At the r²SCAN+rVV10//rev-vdW-DF2 level, tetragonal Pt3Al (space group P4/mbm) (remark: not checked against measurements) shows a Gibbs formation energy at 200 °C, harmonic phonons of -0.718 eV per atom, a Gibbs formation energy at 300 °C, harmonic phonons of -0.716 eV per atom and a Gibbs formation energy at 400 °C, harmonic phonons of -0.714 eV per atom.